wurtzite GaN doped with 4.17% Yb on the cation sites, fully relaxed, single Ga46Yb2N48 SQS by r2SCAN+rVV10 => volume per cation site 23.02 Å³, c/a ratio 1.624, mean internal parameter u 0.3775
CHC(O)CHC adsorbed on Mo(110) by rev-vdW-DF2 => shortest bond from adsorbate C to surface Mo 2.11 Å, shortest bond from adsorbate O to surface Mo 2.09 Å, longest C-C bond length within the adsorbate 1.48 Å, C-H bond length within the adsorbate 1.10 Å, C-O bond length within the adsorbate 1.39 Å
the gas-phase dissociation Ir(SiH3)(CO)4 → Ir(SiH3)(CO)3 + CO by PBE0-D3(BJ)//ωB97X-D3(BJ) (remark: not checked against measurements) => bond dissociation energy at 0 K 1.31 eV
t-ZrO2:Pr (P42/nmc) with 6.25% Pr on the cation sublattice and 1.56% charge-compensating V_O on the O sublattice, fully relaxed, single Zr30Pr2O63 SQS by HSE (remark: not checked against measurements) => mean optical permittivity 4.67
gaseous HfEt, name: ethylhafnium by ωB97X-D3(BJ) => Hirshfeld charge on the Hf atom 0.20 e, Hirshfeld charge on the ethyl ligand -0.20 e, Hirshfeld spin population on the Hf atom 0.98, Hirshfeld spin population on the ethyl ligand 0.02
V_O with added N near the a-Al2O3/a-In3GaZn2O8 interface, within non-crystalline Al2O3, 0.4 Å from interface no. 1 by HSE (remark: one site in one model) => net spin moment (charge state +2) 1 μB, length of the N atom's shortest bond, to O (charge state +2) 1.386 Å, intrinsic atomic orbital (IAO) charge of the N atom (charge state +2) -0.33 e, largest Hirshfeld spin of one atom, on N (charge state +2) 0.65 μB
gas-phase reaction SiMe3(dmae) → SiMe3 + dmae, dmae: 2-dimethylaminoethoxo by PBE0-D3(BJ) (remark: not checked against measurements) => bond dissociation enthalpy at 298 K 450.1 kJ/mol, reaction entropy at 298 K and 1 bar 195 J/(mol K)
single Cu adatom on one layer of pseudomorphic Pd on Ru(0001) by RPBE (remark: not checked against measurements; the added element's arrangement is assumed) => hopping diffusion barrier in the easiest direction 0.080 eV
dissociation of adsorbed SiF4 into adsorbed SiF3 and F on Ir(211) by harmonic transition-state theory on RPBE//rev-vdW-DF2 (remark: the reactant is unbound in this method, so this means little) => log10 of the forward rate constant in s⁻¹ (200 °C) 1.8, log10 of the forward rate constant in s⁻¹ (300 °C) 3.6, log10 of the forward rate constant in s⁻¹ (400 °C) 4.8
gaseous SH(NMe2), name: (dimethylamido)hydridosulfur by CCSD(T)//ωB97X-D3(BJ) (remark: not checked against measurements) => vertical ionization energy 9.18 eV, adiabatic ionization energy 7.85 eV, adiabatic electron affinity (the anion is in loosely held pieces) 0.11 eV, anion vertical detachment energy (the anion is in loosely held pieces) 2.68 eV
polar orthorhombic (Pca21) ZrO2 with La on 3.12% of the cation sites and Ta on 3.12% of the cation sites, zero stress, one Zr30LaTaO64 SQS supercell, best unconstrained minimum-energy path found for switching 32 f.u. by HSE06 on r2SCAN+rVV10 geometries => theoretical band gap (at the transition state) 5.55 eV
Pt2Si in I4/mmm, tetragonal, (101) facet, 16.4 Å slab, relaxed in the 1×1 cell, cut between atomic planes 1.64 Å apart, with Pt outermost on both sides, for the Si atom 0.52 Å below the outermost atom by r²SCAN => outward displacement from the bulk site 0.05 Å, lateral displacement from the bulk site 0.25 Å, Bader charge 1.56 e, shortest Si-Pt distance 2.37 Å
a rearranged form of amorphous SiO2 with OH, after replacing 1.4 OH per nm² by F, 1.45 nm² cell by HSE06//r2SCAN+rVV10 (remark: one patch of a glass that a learned potential made) => shift of the vacuum level from the unmodified surface (against the potential deep in the slab) 0.39 eV
gas-phase reaction Ti(OH)(OMe)3 → Ti(OH)(OMe)2 + OMe by r2SCAN-D4//PBE0-D3(BJ) (remark: not checked against measurements) => bond dissociation enthalpy at 298 K 394.2 kJ/mol
silicon (100) surface in the 2×1 reconstruction with one fluorine atom bonded to each dimer atom, surface Si atom (bonded to H and 3 Si; 1.5 Å below the adsorbate-free surface's top heavy atom) beside reacted SiHMe3 (split into C3H9FSi (with F from the slab, with no bond to the surface) and H (on Si)), θ = 0.85 nm⁻² by PBEsol ΔSCF on r2SCAN+rVV10 geometries (remark: its lab check passed, but had no case like this; other products may be lower) => core-level Si 2p3/2 binding energy (from the vacuum level of the adsorbate-free surface, calibrated to one measured line) 105.75 eV, core-level Si 2p3/2 binding-energy shift (relative to the substrate's own line) 0.11 eV
α-PbO2-type TiO2 with 1 Pb for Ti and 1 O vacancy in 12 formula units, lowest arrangement found, stress-free, space group P1 by r2SCAN+rVV10 (remark: not checked against measurements; the α-PbO2-type cell is partly reconstructed; the α-PbO2-type cell's phonons weren't tested) => shortest lattice constant 4.552 Å, middle lattice constant 4.929 Å, longest lattice constant 5.511 Å, volume per formula unit 30.90 Å³, largest displacement from an ideal site 0.73 Å
5-layer MoS2 with AbA CaC AcA CaC AbA stacking, stacking listed bottom to top, anions in uppercase by rev-vdW-DF2 (remark: not checked against measurements) => mean electrostatic potential at layer 2's atoms minus layer 1's (from the bottom) 69.9 mV, mean electrostatic potential at layer 3's atoms minus layer 2's (from the bottom) -0.2 mV, mean electrostatic potential at layer 4's atoms minus layer 3's (from the bottom) 0.2 mV, mean electrostatic potential at layer 5's atoms minus layer 4's (from the bottom) -69.9 mV
wurtzite AlN with 12.5% Li and 25% Hf on the cation sublattice, σ = 0, monodomain, single SQS configuration, Al30Hf12Li6N48 by r²SCAN (remark: not checked against measurements) => piezoelectric constant e33 3.28 C/m², piezoelectric constant e31 -0.78 C/m², piezoelectric constant e15 -0.18 C/m², piezoelectric constant e31,f of a clamped film -3.21 C/m²
Si dangling bond back-bonded to three O atoms near the Si(001)/SiO2 interface, model 4, 3.3 Å into the amorphous SiO2 from interface 1, total charge 0, reaction: Si• + H2 → Si-H + H by r2SCAN+rVV10 (remark: one path at one site in one model; the same calculation in HSE06 missed its lab check) => forward barrier 0.51 eV
α-Ga2O3, Hf dopant on a Ga site by r²SCAN => Bader charge of the Hf atom (defect charge +1) 2.71 e
Cl-for-O substitution in amorphous Ga-Zn oxide with 1 Ga to every 2 Zn, on O site, pre-defect bond distances 1.85 Å to Ga and 1.97/2.02/2.12 Å to Zn, EC − EF = 0, w.r.t. ½Cl2 and ½O2 by r²SCAN (remark: a learned potential made the glass; not checked against measurements; one site in one model) => formation energy (charge +1) 1.57 eV
amorphous InGaZnO4 cooled from the melt at 270 K/ps, hydroxyl's H at interstitial H (charge -1; with two electrons trapped on metals) by LAK on r2SCAN geometries (remark: such values missed their lab check, which had only other elements; a learned potential made the glass; some sites may ionize in a larger cell; some sites aren't minima in HSE06; most sites include a lasting rearrangement of the glass; most sites are probably less stable than at charge +1) => size of the quadrupole coupling C_Q of ²H (mean over the 5 sites where its O is bonded to 2 In and 1 Zn) 0.232 MHz, size of the quadrupole coupling C_Q of ²H (mean over the 3 sites where its O is bonded to 1 In and 1 Ga) 0.284 MHz, size of the quadrupole coupling C_Q of ²H (mean over the 4 sites where its O is bonded to 1 In, 1 Ga and 1 Zn) 0.255 MHz, size of the quadrupole coupling C_Q of ²H (mean over the 4 sites where its O is bonded to 1 In and 2 Zn) 0.264 MHz
amorphous In-Zn mixed oxide with a molar In-to-Zn ratio of 5:1, O atom (neighbours In at 2.18 Å (which has 5 O), In at 2.19 Å (6 O), In at 2.25 Å (5 O), In at 2.42 Å (6 O); 3.49 Å from the defect) at an O vacancy (charge +1; the missing O was bonded to 1 In and 2 Zn; nearest metals Zn at 1.8 Å, In at 2.0 Å, Zn at 2.3 Å, In at 3.1 Å and In at 3.6 Å) by HSE06 on r2SCAN geometries (remark: a learned potential made the glass; it may ionize in a larger cell; this form is never the stable one in HSE06) => net s spin on the atom (in its PAW sphere) 0.005 electrons, net p spin on the atom (in its PAW sphere) 0.050 electrons
amorphous phase of In-Ga-Zn-O with 3:1:2 cation stoichiometry, O atom (bonded to 2 In, 1 Ga and 1 Zn; 3.88 Å from the defect) at interstitial H (charge +1; as a hydroxyl; nearest metals In at 2.4 Å, In at 2.6 Å, In at 2.8 Å, In at 2.9 Å and In at 3.4 Å) by LAK on r2SCAN geometries (remark: such values missed their lab check; a learned potential made the glass) => quadrupole coupling C_Q of ¹⁷O 2.42 MHz